Computed values

alpha-LiAlO2 in R-3m, P substituting for O, under -0.75% of biaxial strain in the (0001) plane ({111} on the underlying cubic axes), 1 in 14
functional: mBJ
total magnetization of the cell: 1 μB
largest atomic spin magnetic moment: 0.408 μB

Fe₂PCl, substitutional silicon impurity at the phosphorus site (SiP) in a sheet, doped with 25% silicon
functional: LDA
remark: doubtful: differences from other cells or methods may come from unequal k-meshes, smearings or other settings
total magnetization of the cell: 16.25 μB
largest atomic spin magnetic moment: 1.989 μB

MoSSe in P6̄m2, neutral antisite sulfur on the molybdenum sublattice (SMo) (next to 6 Se), 24-atom supercell
functional: PBE0
remark: doubtful
total magnetization of the cell: 0.500 μB
largest atomic spin magnetic moment: 0.468 μB

InGaAl4N6 in Cm, neutral H interstitial, 36-atom cell
functional: PBEsol
remark: doubtful: the k-mesh, or the interpolation on it, may be too coarse
total magnetization of the cell: 0.926 μB

kochkarite (Bi₄PbTe₇), neutral antisite lead on the tellurium sublattice (PbTe) (site 4 of 4), 36-atom supercell
functional: LDA
remark: doubtful
total magnetization of the cell: 1.959 μB

Ruddlesden-Popper barium orthoplumbate, substitutional fluorine impurity at the oxygen site (FO) (2-fold site), doped with 25% fluorine
functional: PBE
remark: doubtful
total magnetization of the cell: 0.167 μB
largest atomic spin magnetic moment: 0.041 μB

Sc3Ga2N5 in C2/m, neutral Ga vacancy, 30-atom cell
functional: PBEsol
remark: doubtful
total magnetization of the cell: 0.301 μB
largest atomic spin magnetic moment: 0.045 μB

ordered InSe₀.₅S₀.₅, substitutional bromine impurity at the selenium site (BrSe) in a sheet, on 1 of 9 sublattice sites
functional: r2SCAN+D3(BJ)
remark: doubtful
total magnetization of the cell: 0.500 μB
largest atomic spin magnetic moment: 0.014 μB

InGa5N6 in R3, neutral Ga vacancy (site 2 of 3), 24-atom cell
functional: LDA
total magnetization of the cell: 3 μB
largest atomic spin magnetic moment: 0.273 μB

AlScSb₂ in R3m, substitutional calcium impurity at the scandium site (CaSc), on 1 of 7 sublattice sites
functional: r2SCAN
remark: doubtful: the moment doesn't fit the electron count, so bands are partly filled on this k-mesh
total magnetization of the cell: 0.501 μB
largest atomic spin magnetic moment: 0.038 μB

ordered Al₁.₅Ga₀.₅O₃ in Cm, substitutional germanium impurity at the gallium site (GeGa), on 1 of 4 sublattice sites
functional: PBE
total magnetization of the cell: 0.926 μB
largest atomic spin magnetic moment: 0.182 μB

CeIr2 in Fd-3m, Fe substituting for Ir, 1 in 16
functional: PBE
remark: doubtful
total magnetization of the cell: 1.856 μB

In₂Ca₂O₅ in Ima2, substitutional tin impurity at the indium site (SnIn) (4-fold site), on 1 of 8 sublattice sites
functional: PBE
remark: doubtful
total magnetization of the cell: 0.257 μB
largest atomic spin magnetic moment: 0.021 μB

AlLiK₈P₄ in C2/m, substitutional germanium impurity at the phosphorus site (GeP) (8-fold site), doped with 25% germanium
functional: r2SCAN
total magnetization of the cell: 1.027 μB
largest atomic spin magnetic moment: 0.340 μB

ordered ScAuSn₀.₅Ge₀.₅ in P4̄m2, substitutional zirconium impurity at the scandium site (ZrSc) (site 2 of 2), on 1 of 8 sublattice sites
functional: PBEsol
remark: doubtful
total magnetization of the cell: 0.187 μB
largest atomic spin magnetic moment: 0.012 μB

ordered W₀.₅Mo₀.₅S₁.₂₅Se₀.₇₅ in P3m1, neutral molybdenum-site vacancy (VMo) (site 2 of 2), 36-atom supercell
functional: LDA
remark: doubtful
total magnetization of the cell: 0.074 μB